Q: What does GGA-PBEsol give for VCrN (vanadium chromium nitride) (space group P-31m, no. 162)?
A: The formation energy is -0.82 eV per atom.

Q: What does HSE06+D3(BJ) give for C2I4O2Pt2 (space group C2/c, no. 15) (at 1 GPa) (remark: doubtful)?
A: The electron effective mass is 1.33 electron masses.

Q: What does SevenNet-0 (machine-learned potential) give for UZn2Ge2 (space group I4/mmm)?
A: The volume is 18.6 Å³ per atom.

Q: What does SevenNet-0 (machine-learned potential) give for In4NAs3 (space group Pmm2) (+1.5% biaxial strain in the (001) plane)?
A: The volume is 26.2 Å³ per atom.